DFT results

At the DFT (PBEsol) level, the N-decorated (001) Σ5 twist GB in BCC Mo (1.01 solute atoms per nm²) (remark: the same calculation in r2SCAN missed its lab check) shows a strongest-binding-site segregation energy, relative to the most stable site in bulk Mo (negative if bound) of -2.60 eV.